Simulation summary

r²SCAN predicts that FeCo7Ir2 (space group P-1) has a magnetic moment per atom of 1.8 μB per atom.

r2SCAN+U gives triclinic SrCa7Mn6Ti2O23 (space group P1) a fractional change in magnetic moment per fractional change in volume of 0.46 and an inverse volume compressibility of 169 GPa.